gas-phase reaction Al(C2H5)2(dmap) → Al(CH3N(CH2)CH2CH(CH3)O)(C2H5) + C2H6, dmap: 1-dimethylamino-2-propoxide by transition-state theory on ωB97M-V//PBE0-D3(BJ) with Lindemann falloff (remark: this method missed its lab check on main-group rates) -> log10 of the first-order rate constant in s⁻¹ at 300 °C under 100 Pa of N2 -8.1
non-crystalline Ta2O5, reaction Ta-O + H2O → Ta-OH + H-O of one molecule with one Ta-O bond, attack at the Ta of one TaO6 unit, 2.07 Å bond taken as typical, leaving O shared by 3 Ta at 106° and 106° to this bond by transition-state theory on r2SCAN+rVV10 (remark: not checked against measurements; a learned potential made the glass; other bonds change too; may be several orders of magnitude too high; the search is unsure in glasses with a metal; the attacked bond doesn't fully break; no tunnelling or back reaction) -> log₁₀ of the elementary-step rate constant in s⁻¹ once the molecule has reached the bond, at 25 °C -1.8, base-10 logarithm of the per-bond reaction rate in s⁻¹ under equilibrium with the gas phase (p = 1 bar, T = 25 °C) -13.2
non-crystalline Si2N2O, reaction Si-N + H2O → Si-OH + H-N of one molecule with one Si-N bond, attack at the Si of one SiN4 unit, 1.75 Å bond taken as typical, leaving N shared by 3 Si at 109° and 121° to this bond by transition-state theory on r2SCAN+rVV10 (remark: not checked against measurements; a learned potential made the glass; may be several orders of magnitude too high; the attacked bond doesn't fully break; no tunnelling or back reaction) -> log₁₀ of the elementary-step rate constant in s⁻¹ once the molecule has reached the bond, at 25 °C -27.2, base-10 logarithm of the per-bond reaction rate in s⁻¹ under equilibrium with the gas phase (p = 1 bar, T = 25 °C) -29.9
non-crystalline Zr2Al2O7, reaction Al-O + NH3 → Al-NH2 + H-O of one molecule with one Al-O bond, one reaction site chosen for a low transition state: 1.85 Å bond, attacked Al 5-fold coordinated by O, leaving O linked to 1 Al and 3 Zr, making angles of 91°, 101° and 110° with the bond by transition-state theory on r2SCAN+rVV10 (remark: not checked against measurements; a learned potential made the glass; other bonds change too; the search is unsure in glasses with a metal; the attacked bond doesn't fully break; no tunnelling or back reaction) -> log₁₀ of the elementary-step rate constant in s⁻¹ once the molecule has reached the bond, at 400 °C 3.8, base-10 logarithm of the per-bond reaction rate in s⁻¹ under equilibrium with the gas phase (p = 1 bar, T = 400 °C) -3.5, log₁₀ of the elementary-step rate constant in s⁻¹ once the molecule has reached the bond, at 900 °C 7.9, base-10 logarithm of the per-bond reaction rate in s⁻¹ under equilibrium with the gas phase (p = 1 bar, T = 900 °C) 0.0
carbon ingress at the (110) face of molybdenum, 1.8 C/nm², most stable site at depth ≤ 2.15 Å → most stable site at 2.15–4.3 Å depth by rev-vdW-DF2 + harmonic transition-state theory -> log10 k (k in s⁻¹) at 200 °C -9.1, log10 k (k in s⁻¹) at 300 °C -5.2, log10 k (k in s⁻¹) at 400 °C -2.5
migration of the C atom from a deeper site toward the Si-terminated (110) surface of Mo3Si, initial state: most stable subsurface site down to 2.15 Å, final state: most stable surface site, 1.5 C atoms nm⁻² by BEEF-vdW + harmonic transition-state theory on rescaled rev-vdW-DF2 geometries and vibrations (remark: not checked against measurements) -> log10 k (k in s⁻¹) at 200 °C 7.4, log10 k (k in s⁻¹) at 300 °C 8.4, log10 k (k in s⁻¹) at 400 °C 9.1
phosphorus-doped oxide (PSG) with 1 P per 8 Si (Si32P4O74 cell), reaction Si-O + H2 → Si-H + H-O of one molecule with one Si-O bond, for one representative 1.62 Å Si–O bond, attacked Si coordinated by 4 O, leaving O by 2 Si, Si–O–Si angle 148° by transition-state theory on r2SCAN+rVV10 (remark: not checked against measurements; the glass is a bond-switching model; may be several orders of magnitude too high; no tunnelling or back reaction) -> log₁₀ of the elementary-step rate constant in s⁻¹ once the molecule has reached the bond, at 25 °C -33.5, base-10 logarithm of the per-bond reaction rate in s⁻¹ under equilibrium with the gas phase (p = 1 bar, T = 25 °C) -41.1
outward B diffusion at Rh(111), 1.8 × 10¹⁴ B atoms/cm², migration from the most favorable site 2.15–4.3 Å deep to the most favorable one no deeper than 2.15 Å by r2SCAN+rVV10 + harmonic transition-state theory on rescaled rev-vdW-DF2 geometries and vibrations (remark: not checked against measurements; the slab may have a lower magnetic state) -> log10 k (k in s⁻¹) at 200 °C -15.4, log10 k (k in s⁻¹) at 300 °C -10.4, log10 k (k in s⁻¹) at 400 °C -6.9
gas-phase reaction Nb(N(CH3)2)5 → NbH(N(CH3)2)4 + CH3NCH2 by transition-state theory on CCSD(T)//PBE0-D3(BJ) with Lindemann falloff (remark: the same calculation in ωB97M-V missed its lab check on main-group rates; the saddle lies below the separated products) -> log10 of the first-order rate constant in s⁻¹ at 300 °C under 100 Pa of N2 -0.2
outward migration of oxygen at the Al/Co-terminated (110) surface of CoAl, oxygen overlayer of 10.3 atoms/nm² (7 per cell), most loosely bound atom migrating from its most stable interstitial site in the top 2.15 Å to its most stable adsorption site, others left adsorbed by rev-vdW-DF2 + harmonic transition-state theory (remark: not checked against measurements; metastable, as a structure with another adatom moved lies lower; magnetic, but relaxed without spin) -> log10 k (k in s⁻¹) at 200 °C 12.0, log10 k (k in s⁻¹) at 300 °C 12.2, log10 k (k in s⁻¹) at 400 °C 12.3
O diffusion in tetragonal MoSi2 from the subsurface toward the Si-terminated (112) facet, 1.2 × 10¹⁴ O atoms/cm², migration from the most favorable site 2.15–4.3 Å deep to the most favorable one no deeper than 2.15 Å by rev-vdW-DF2 + harmonic transition-state theory (remark: not checked against measurements) -> log10 k (k in s⁻¹) at 200 °C 10.3, log10 k (k in s⁻¹) at 300 °C 10.8, log10 k (k in s⁻¹) at 400 °C 11.2
carbon ingress at the (10-10) face of ruthenium, 1.4 C/nm², most stable site at depth ≤ 2.15 Å → most stable site at 2.15–4.3 Å depth by BEEF-vdW + harmonic transition-state theory on rescaled rev-vdW-DF2 geometries and vibrations -> log10 k (k in s⁻¹) at 200 °C -9.1, log10 k (k in s⁻¹) at 300 °C -5.2, log10 k (k in s⁻¹) at 400 °C -2.6